DFT results

formula	symmetry	case	functional	remark	result
trirutile O₆Ta₂V	-	-	r2SCAN+U	-	magnetization M 0.00 μ_B/atom
GaₓIr₁₋ₓAs (x = 0.633)	F-43m	random substitutional alloy	DFT-r2SCAN	-	average Ga–As nearest-neighbor distance 2.46 Å; average Ir–As nearest-neighbor distance 2.38 Å
Ca₂Hf₃O₈ (31-1) surface	C2/m	top layer O, then O and HfO, from the bulk band edges	DFT-r2SCAN	-	IP 6.85 eV
GaSb	-	nearest-neighbor Te_Sb–V_Sb pair	DFT-r2SCAN	Te_Sb–v_Sb(0) can rearrange into a lower defect; the host may rearrange around Te_Sb–v_Sb(0); Te_Sb–v_Sb can rearrange into a lower defect; v_Sb(-1) can rearrange into a lower defect; v_Sb can rearrange into a lower defect	binding energy of the complex (isolated defects minus complex) for Te_Sb• + V_Sb′ ⇌ (Te_Sb-V_Sb)× 0.70 eV
F₆Ge₂Mn (011) surface	P2₁/c	top layer half a plane of F, then Ge, half a plane of F and GeF, from the bulk band edges	r2SCAN+U	-	electron affinity χ 2.44 eV
podlesnoite (BaC₂Ca₂F₂O₆)	-	-	DFT-r2SCAN	-	distance between the nearest carbon and oxygen atoms 1.28 Å; distance between the nearest calcium and fluorine atoms 2.29 Å; distance between the nearest barium and fluorine atoms 2.76 Å
Sr3B2S6	C2/c	interstitial Sr	r2SCAN with HSE06 band edges	further charges may be stable	no. of unpaired electrons for defect charge +2 0.00; no. of unpaired electrons for defect charge +1 1
inverse perovskite Ca₃OSn	-	Snᵢ, in the growth that favours it most	r2SCAN with HSE06 band edges	further charges may be stable	defect formation energy at the valence band maximum (q = +2) 5.21 eV; defect formation energy at the valence band maximum (q = +1) 4.73 eV; defect formation energy at the valence band maximum (q = 0) 4.33 eV; defect formation energy at the valence band maximum (q = -1) 4.39 eV; defect formation energy at the valence band maximum (q = -2) 4.65 eV